First-principles data

With anisotropic Eliashberg theory in PBEsol, we obtain for LiRh2P in Fm-3m a superconducting critical temperature Tc (anisotropic Migdal–Eliashberg) of 0.0 K.
Calculations on Cu2TeSe in No. 99 with anisotropic Eliashberg theory in PBEsol yield a superconducting critical temperature Tc (anisotropic Migdal–Eliashberg) of 0.6 K.
With anisotropic Eliashberg theory in PBEsol, we obtain for YScSe2 in No. 166 a superconducting critical temperature Tc (anisotropic Migdal–Eliashberg) of 6.5 K.
With anisotropic Eliashberg theory in PBEsol, we obtain for HfSb2 in No. 140 a superconducting critical temperature Tc (anisotropic Migdal–Eliashberg) of 0.0 K.
Calculations on Ra3Mg2Hg in P-3m1 with anisotropic Eliashberg theory in PBEsol yield a superconducting critical temperature Tc (anisotropic Migdal–Eliashberg) of 0.0 K.
Calculations on ZrCu4In in No. 216 with anisotropic Eliashberg theory in PBEsol yield a superconducting critical temperature Tc (anisotropic Migdal–Eliashberg) of 0.2 K.
Calculations on LiLu2In in No. 225 with anisotropic Eliashberg theory in PBEsol yield a superconducting critical temperature Tc (anisotropic Migdal–Eliashberg) of 0.0 K.
With anisotropic Eliashberg theory in PBEsol, we obtain for Ca2GaAlSi2 in No. 187 a superconducting critical temperature Tc (anisotropic Migdal–Eliashberg) of 2.5 K.
Calculations on BaMg2PdPt in No. 107 with anisotropic Eliashberg theory in PBEsol yield a superconducting critical temperature Tc (anisotropic Migdal–Eliashberg) of 0.0 K.
With anisotropic Eliashberg theory in PBEsol, we obtain for HfTiMo in No. 74 a superconducting critical temperature Tc (anisotropic Migdal–Eliashberg) of 4.8 K.
Calculations on CaCoGe2 in No. 63 with anisotropic Eliashberg theory in PBEsol yield a superconducting critical temperature Tc (anisotropic Migdal–Eliashberg) of 2.8 K.
With anisotropic Eliashberg theory in PBEsol, we obtain for TiRe in Pm-3m a superconducting critical temperature Tc (anisotropic Migdal–Eliashberg) of 0.0 K.